Simulation summary

* gas-phase reaction TeCl(NHMe) → TeCl + NHMe: r2SCAN-D4//PBE0-D3(BJ) (remark: not checked against measurements; spin-orbit coupling is treated only roughly) bond dissociation enthalpy, ΔH_298 200.0 kJ/mol
* gas-phase reaction ScCp2(SiMe3) → ScCp2 + SiMe3: PBE0-D3(BJ) (remark: not checked against measurements) bond dissociation enthalpy, ΔH_298 211.1 kJ/mol, reaction entropy change at 298 K, 1 bar 190 J/(mol K)